Calculated properties

| compound | symmetry | system | functional | calculated Eg (direct) [eV] |
|---|---|---|---|---|
| Ga3Al2P4Sb | No. 44 | +3% (001) biaxial strain | LDA | 0.660 |